First-principles data

Compound	System	Functional	Remark	Result
atomic O adsorbed on fluorinated anatase TiO2(001), with 4.7 terminal F per nm²	coverage 0.78 per nm²	HSE06-D3//r2SCAN+rVV10	not checked against measurements; the real surface's reconstruction is left out	adsorption energy (negative if bound) -1.68 eV; adsorption energy (against half a free O2 molecule) 1.04 eV
iPrOH adsorbed on β-Si3N4(0001) with 6.0 OH and 6.0 NH per nm²	coverage 0.67 per nm², intact	RPBE-D3//r2SCAN+rVV10	not checked against measurements; the surface is metastable, as it has a lower form	adsorption energy (negative if bound) -0.71 eV